First-principles data

1. VMo3N4 [P-6m2]: r²SCAN volume 10 Å³/atom
2. Rb2Ba5MgFe4W2O19 [P6_3mc]: r2SCANh volume 15 Å³/atom